When the gas-phase reaction TeH(OEt) → TeH(OH) + C2H4 is calculated with ωB97M-V//PBE0-D3(BJ) (remark: not checked against measurements), the one-step enthalpy of the transition state relative to the reactants at 298 K is 252.8 kJ mol⁻¹, the single-step Gibbs free energy barrier at 298 K and 1 bar is 252 kJ mol⁻¹, the single-step Gibbs free energy barrier at 500 K and 1 bar is 250 kJ mol⁻¹ and the single-step Gibbs free energy barrier at 700 K and 1 bar is 249 kJ mol⁻¹.
We ran CCSD(T)//ωB97X-D3(BJ) (ωB97X-V for some structures) on the gas-phase oxidative addition Ru(C6H6) + H2O → RuH(C6H6)(OH) (remark: the same calculation in ωB97M-V missed its lab check on activation energies; its basis overbinds saddles with such heavy atoms, so the barrier is probably too low) and found that its enthalpy of activation at 298 K (singlet pathway, from separated reactants) is 11.0 kJ mol⁻¹.